{"compound": "LaIrC2", "space_group": "P41", "method": "BLYP", "calculated electronic band gap [eV]": 0.00}
{"compound": "Au6BBi2", "space_group": "Fm-3m", "method": "HSE12s", "calculated electronic band gap [eV]": 0.00}
{"compound": "body-centered cubic silver phosphate", "system": "under uniaxial strain of -1.6% in the [001] direction", "method": "r2SCAN", "calculated electronic band gap [eV]": 0.57}
{"compound": "Pb7S3Se3Te", "space_group": "R3m", "system": "+2% biaxial strain in the (0001) plane, other dimensions held", "method": "vdW-DF", "calculated electronic band gap [eV]": 0.64}
{"compound": "K4TlInCl6 (potassium thallium indium chloride)", "space_group": "No. 12", "system": "+1.5% biaxial strain in (010), no Poisson relaxation", "method": "HSE06", "calculated electronic band gap [eV]": 4.32}
{"compound": "ordered ZrPtSn0.25Ge0.25Si0.5", "space_group": "No. 6", "system": "uniaxial [001] strain of +2.4%, laterally clamped", "method": "HSE06", "calculated electronic band gap [eV]": 1.41}
{"compound": "Cd3BeS3Se", "space_group": "P4/mmm", "method": "r2SCAN", "calculated electronic band gap [eV]": 0.00}
{"compound": "AgCu2BiF8 (silver copper bismuth fluoride)", "space_group": "No. 82", "system": "uniaxial [110] strain of -3.6%, laterally clamped", "method": "r2SCAN", "calculated electronic band gap [eV]": 0.00}
{"compound": "BeZnHg3Te5 (beryllium zinc mercury telluride)", "space_group": "No. 6", "method": "LAK", "calculated electronic band gap [eV]": 0.38}
{"compound": "TaPdTe4 (tantalum palladium telluride)", "space_group": "No. 8", "system": "(100)-plane biaxial strain: +1%", "method": "HSEsol", "calculated electronic band gap [eV]": 0.00}
{"compound": "Sc2CoAs (scandium cobalt arsenide)", "space_group": "No. 38", "system": "(010)-plane biaxial strain: +2.4%", "method": "HSE06", "calculated electronic band gap [eV]": 0.00}
{"compound": "GaAgMg2SeO3", "space_group": "No. 8", "method": "MN12-SX", "calculated electronic band gap [eV]": 2.08}